Q: What does PET-OMat-S (machine-learned potential) give for Sc3IrRhPb (I4/mmm) (I4/mmm order with 80% unlike pairs)?
A: The ΔE relative to the I4/mmm ordered structure (100% unlike pairs) is 0.705 meV per atom.